zinc-blende SiGe, Hg_Si defect, an ordered alloy, charge 0, spin 1, about C3v symmetry, nucleus: Si with 4 Ge at 2.39 to 2.41 Å, 2.39 Å from the atom with the most spin, mean of 6 alike; DD-PBE0 on HSE06 geometries (remark: the ground state is unsure; the isotropic part lacks core polarization); A_iso(²⁹Si) -1.47 MHz; ²⁹Si dipolar hyperfine coupling T (A∥ = a_iso + 2T) -1.87 MHz
4H-silicon carbide, Cl_C-Ti_Si pair, 4H polytype, charge +2, spin 1/2, on the quasi-cubic site of C and the quasi-cubic site of Si, about Cs symmetry, nucleus: Si with 3 C at 1.82 to 1.83 Å and 1 Cl at 2.28 Å, 3.9 Å from the atom with the most spin, mean of 2 alike; PBEsol on HSE06 geometries (remark: the isotropic part lacks core polarization); A_iso(²⁹Si) -16.8 MHz; ²⁹Si dipolar hyperfine coupling T (A∥ = a_iso + 2T) -2.93 MHz
diamond cubic silicon, Ga_Si-Niᵢ pair, charge 0, spin 1/2, about Cs symmetry, nucleus: Si with 1 Ni at 2.31 Å and 4 Si at 2.35 to 2.46 Å, 2.31 Å from the atom with the most spin; r2SCAN on HSE06 geometries (remark: the isotropic part lacks core polarization); A_iso(²⁹Si) -16.1 MHz; ²⁹Si dipolar hyperfine coupling T (A∥ = a_iso + 2T) -9.41 MHz
beta-silicon nitride, Sc_Si defect, charge 0, spin 1/2, about Cs symmetry, nucleus: Si with 4 N at 1.66 to 1.77 Å, 3.61 Å from the atom with the most spin, mean of 2 alike; r2SCAN on HSE06 geometries (remark: the isotropic part lacks core polarization); A_iso(²⁹Si) 4.53 MHz; ²⁹Si dipolar hyperfine coupling T (A∥ = a_iso + 2T) -0.27 MHz
α-quartz SiO2 (P3221), Mg on Si's site next to interstitial K, charge 0, spin 1/2, about C1 symmetry, nucleus: Si with 4 O at 1.60 to 1.63 Å, 1.63 Å from the atom with the most spin; DD-PBE0 on HSE06 geometries (remark: HSE06, which gave the structure, may spread the hole too far; the isotropic part lacks core polarization); A_iso(²⁹Si) 29.7 MHz; ²⁹Si dipolar hyperfine coupling T (A∥ = a_iso + 2T) -1.01 MHz
disilicon dinitride oxide (Cmc2₁, No. 36), silicon-site vanadium, charge 0, spin 1/2, about C1 symmetry, nucleus: Si with 1 O at 1.62 Å and 3 N at 1.71 to 1.73 Å, 3.16 Å from the atom with the most spin; PBEsol on HSE06 geometries (remark: the isotropic part lacks core polarization); A_iso(²⁹Si) -30.8 MHz; ²⁹Si dipolar hyperfine coupling T (A∥ = a_iso + 2T) -1.70 MHz
monoclinic zirconia (P2₁/c, No. 14), Cl_O-Si_Zr pair, charge 0, spin 1/2, on the O site with 3 Zr at a mean 2.09 Å, about C1 symmetry, nucleus: Si with 5 O at 1.72 to 1.86 Å and 1 Cl at 2.35 Å, part of the defect, 4.67 Å from the atom with the most spin; PBEsol on HSE06 geometries (remark: this charge is never the stable one; the isotropic part lacks core polarization); A_iso(²⁹Si) -0.05 MHz; ²⁹Si dipolar hyperfine coupling T (A∥ = a_iso + 2T) -0.06 MHz
beta-gallium oxide, Si_Ga-Zn_Ga pair, charge +1, spin 1/2, on the Ga site with 4 O at a mean 1.84 Å and the Ga site with 4 O at a mean 1.84 Å, about C1 symmetry, nucleus: Si with 4 O at 1.63 to 1.66 Å, part of the defect, 4.72 Å from the atom with the most spin; r2SCAN on HSE06 geometries (remark: the isotropic part lacks core polarization); A_iso(²⁹Si) 0.22 MHz; ²⁹Si dipolar hyperfine coupling T (A∥ = a_iso + 2T) -0.12 MHz
monoclinic hafnium oxide (P2₁/c, No. 14), Si_Hf-Y_Hf pair, charge 0, spin 1/2, about C1 symmetry, nucleus: Si with 5 O at 1.67 to 1.84 Å, part of the defect, 2.95 Å from the atom with the most spin; hybrid DFT (HSE06) (remark: a lower, rearranged state exists; the isotropic part lacks core polarization); A_iso(²⁹Si) 17.7 MHz; ²⁹Si dipolar hyperfine coupling T (A∥ = a_iso + 2T) -0.37 MHz
3C-gallium phosphide, Si_Ga-Te_P pair, charge +1, spin 1/2, about C3v symmetry, nucleus: Si with 3 P at 2.24 Å and 1 Te at 2.87 Å, part of the defect and with the most spin; hybrid DFT (HSE06) (remark: this charge is never the stable one; the isotropic part lacks core polarization); A_iso(²⁹Si) -228 MHz; ²⁹Si dipolar hyperfine coupling T (A∥ = a_iso + 2T) -46.8 MHz
HfSiO4 (I41/amd), La on Hf's site, charge +1, spin 1, about C1 symmetry, nucleus: Si with 4 O at 1.60 to 1.65 Å, 1.65 Å from the atom with the most spin, mean of 2 alike; hybrid DFT (HSE06) (remark: the defect's images may have set the spin's place; the isotropic part lacks core polarization); A_iso(²⁹Si) 12.5 MHz; ²⁹Si dipolar hyperfine coupling T (A∥ = a_iso + 2T) -0.46 MHz